Computed values

crystal & symmetry & case & functional & result \\
\hline
tetragonal ZnCuNiTi(110) & P4mm, tetragonal & 6.5 Å thick film & r²SCAN+rVV10 & density of electronic states g(E) within roughly 0.2 eV on either side of the Fermi level 0.692 states/eV per atom \\
monoclinic InPt4Sb(010) & C2/m, monoclinic & 4.0 Å thick film & DFT (r2SCAN) & computed VBM–CBM gap 0.00 eV \\
monoclinic ZnPb5Te6 & C2/m, monoclinic & - & DFT (r2SCAN) & average volume per atom 33.1 A^3/atom \\
monoclinic Ga3In4As7 & Cm, monoclinic & neutral In vacancy (site 3 of 4), 42 atoms per supercell, pure elements as reference & MACE-MPA-0+D3(BJ) (machine-learned potential) & defect formation enthalpy ΔH_f 2.02 eV \\
hexagonal-diamond Ge(0001) & P63/mmc, hexagonal & H-capped slab of thickness 6.6 Å & DFT (PBEsol) & surface energy referenced to the bulk and molecular H2 0.296 J m⁻² \\
zinc-blende InSb & F-43m & (110) surface, 9.3 Å film & DFT (PBE) & average nearest-neighbor distance 2.858 Å; z_max − z_min of the slab's atomic positions 7.665 Å; min. internuclear distance 2.846 Å \\
Al2CuAg & - & thin (110)-oriented layer, roughly 8 Å in thickness, outermost Ag sites occupied by Au & DFT (PBE) & computed VBM–CBM gap 0.00 eV \\
trigonal HfSTe & P3m1, trigonal & nanosheet, layer count 1 & PBE+D3(BJ) & E_form -1.13 eV atom⁻¹ \\
rhombohedral Ga3In2As3Sb2 & R3m, rhombohedral & - & SevenNet-l3i5 (machine-learned potential) & incompressibility 44 GPa \\
Ir2GeSi & P21 & (100) surface, 4.8 Å film & SevenNet-l3i5 (machine-learned potential) & specific surface energy 1.02 J m⁻² \\
rhombohedral NiCO3 & R-3c, rhombohedral & substitutional Li impurity at the Ni site, on 1 of 8 sublattice sites & DFT (PBE) & total spin magnetic moment of the cell 1.002 Bohr magnetons; largest atomic spin magnetic moment 1.589 Bohr magnetons \\
orthorhombic Mo2WNbS8 & Pmm2, orthorhombic & neutral S vacancy (site 1 of 4), 24 atoms per supercell, pure elements as reference & PBE+D3(BJ) & defect formation enthalpy ΔH_f 3.47 eV \\